DFT results

According to r2SCAN, FeIrNi6 (P4/mmm) (remark: doubtful; without LO-TO splitting) has a highest optical phonon frequency at Γ of 268 1/cm.

At the PBEsol level, C4H12I4N2 (P-1, No. 2) (remark: without LO-TO splitting) shows a highest optical phonon frequency at Γ of 3041 1/cm.

At the SevenNet-l3i5 (machine-learned potential) level, Ir5Ni4 (I4/mmm) (remark: without LO-TO splitting) shows a highest optical phonon frequency at Γ of 246 1/cm.

According to PBEsol, scheelite-type KTcO4 (I41/a, No. 88) (+0.8% biaxial strain parallel to (001)) (remark: without LO-TO splitting) has a highest optical phonon frequency at Γ of 922 1/cm.

At the rVV10 level, C36H22Br3N10 (P-1, No. 2) (at p = 0.5 GPa) (remark: without LO-TO splitting) shows a highest optical phonon frequency at Γ of 3134 1/cm.

At the PET-OMat-S (machine-learned potential) level, Hf3Nb intermetallic (Cmcm, No. 63) (remark: without LO-TO splitting) shows a highest optical phonon frequency at Γ of 164 1/cm.

According to PBEsol, ordered In0.5Al0.5Te (Cm, No. 8) (remark: without LO-TO splitting) has a highest optical phonon frequency at Γ of 342 1/cm.

At the PET-OMat-S (machine-learned potential) level, the cobalt copper antimonide CoCuSb (F-43m, No. 216) (remark: without LO-TO splitting) shows a highest optical phonon frequency at Γ of 219 1/cm.

According to r2SCAN+D3(BJ), C8H12 (C2/c, No. 15) (at p = 2 GPa) (remark: without LO-TO splitting) has a highest optical phonon frequency at Γ of 3243 1/cm.

At the PBEsol level, the iridium aluminum silicide Ir3Al3Si (R-3m, No. 166) (remark: without LO-TO splitting) shows a highest optical phonon frequency at Γ of 394 1/cm.

At the MACE-MPA-0 (machine-learned potential) level, Ti4Ag3 intermetallic (I4/mmm, No. 139) (remark: without LO-TO splitting) shows a highest optical phonon frequency at Γ of 281 1/cm.

At the PET-OMAD-S (machine-learned potential) level, BaLi2Ga (R-3m) (remark: without LO-TO splitting) shows a highest optical phonon frequency at Γ of 346 1/cm.